Computed values

With transition-state theory on r²SCAN+rVV10, we obtain for the reaction [C2H5O]* + HfI4 → I* + [C2H5O]HfI3 at a full inhibitor layer of ethanol (bound by EtOH + OH* → C2H5O* + H2O; 5.9 per nm²) on amorphous HfO$_2$ with 6.7 OH/nm² (surface cell area 1.19 nm², p = 10 Pa) (remark: not checked against measurements; from a constrained structure, not a true saddle; in the adsorbed product the ligand only bridges to the surface; one patch of a glass that a learned potential made; the products lie above the transition state; with estimated vibrations) a log10 of the reverse rate constant in s⁻¹ (250 °C) of 10.9.

With RPBE//rev-vdW-DF2, we obtain for the elementary step RuCl2(CO)2* → RuCl2(CO)* + CO* on Ru(0001) at an N precoverage of 5.9 nm⁻² (1.02 nm² cell) (remark: this method puts whole depositions too far uphill; the layer rearranges into a higher form than its reference, and a lower one may exist) a reaction energy (each species adsorbed separately) of 0.14 eV.

Calculations on AlF on the (321) surface of molybdenum with rev-vdW-DF2 (remark: this method missed its lab check on binding energies) yield a harmonic free energy of adsorption at 10 Pa (200 °C) of -1.91 eV, a harmonic free energy of adsorption at 10 Pa (300 °C) of -1.68 eV and a harmonic free energy of adsorption at 10 Pa (400 °C) of -1.46 eV.

With r²SCAN-D4//ωB97X-D3(BJ), we obtain for gaseous Al(NCO)3 (name: tris(isocyanato)aluminium) (remark: not checked against measurements) a vertical ionization energy of 10.11 eV, an adiabatic ionization energy of 10.30 eV, a vertical electron affinity of 0.32 eV, an adiabatic electron affinity of 1.59 eV and an anion vertical detachment energy of 2.89 eV.